Calculated properties

crystal  space group  case  functional  remark  E_surf [J m⁻²]
(100) zircon-type LuVO₄ surface  -  10.5 Å thick film  MACE-MPA-0 (machine-learned potential)  -  0.66
RaBiO2I  Cmcm  (100) surface, 6.2 Å film  r2SCAN  -  0.64
RaSnF6  R-3  (11-20) surface, 3.8 Å film  r2SCAN  doubtful: it includes the strain energy of another functional's geometry  0.32
(001) PuPt surface  Cmcm  17.0 Å thick film  LDA  doubtful: it includes the strain energy of another functional's geometry  1.56
SrYAgSe3  P21/m  (010) surface, 8.2 Å film  HSE06  doubtful: it includes the strain energy of another functional's geometry  0.65
HfPdCuSi2  I-4m2  (100) surface, 5.6 Å film  HSE12s  doubtful: it includes the strain energy of another functional's geometry  2.03
SrCrNiP2  I-4m2  (100) surface, 11.4 Å film  r2SCAN  doubtful  0.96
Ag2AuVS4  I-42m  (100) surface, 8.3 Å film  PBEsol  -  0.25
La2ZnSi  P21/m  (010) surface, 4.1 Å film  vdW-DF3-opt1  doubtful: it includes the strain energy of another functional's geometry  1.06
(101̄0) MgRh₂ surface  P6₃/mmc  4.4 Å thick film  r2SCAN  -  1.78
Ti5In2Sn  I4/mmm  (100) surface, 8.3 Å film  SevenNet-0 (machine-learned potential)  -  1.34
(112̄0) HgZn₂Se₂Te surface  P3m1  4.2 Å thick film  MACE-MPA-0 (machine-learned potential)  -  0.13
(001) Pd₈InGa₂ surface  Immm  6.1 Å thick film  HSEsol  doubtful: it includes the strain energy of another functional's geometry  1.64
(101̄0) BaPd₂Ga surface  P6₃/mmc  11.4 Å thick film  r²SCAN+SOC  -  1.12
(101) CaIr₂Zn₄ surface  I4/mmm  4.1 Å thick film  HSEsol  doubtful: it includes the strain energy of another functional's geometry  1.49
(112̄0) Hf₆AlN surface  R3̄  4.1 Å thick film  PBEsol  -  2.12
(100) SrBe₂N₂ surface  I4/mcm  11.2 Å thick film  optB86b-vdW  doubtful: it includes the strain energy of another functional's geometry  2.33
(010) cotunnite HfO₂ surface  -  6.6 Å thick film  SevenNet-0 (machine-learned potential)  -  0.62
(0001) Mn₂Fe₄Ni surface  R3̄m  13.9 Å thick film  r2SCAN  doubtful  -1.02
(110) FeRh₂Al₃ surface  P4/mmm  8.3 Å thick film  SevenNet-0 (machine-learned potential)  -  1.83
(112̄0) InAl₄P₃Sb₂ surface  R3m  8.2 Å thick film  WC  doubtful: it includes the strain energy of another functional's geometry  0.66
(110) In₂BiTe surface  Cmcm  9.1 Å thick film  SG4  doubtful: it includes the strain energy of another functional's geometry  0.29
(010) Rb₃LaCl₆ surface  C2/m  8.0 Å thick film  PBEsol  -  0.12
(001) Y₂SiS surface  I4₁/amd  11.3 Å thick film  r2SCAN  -  0.78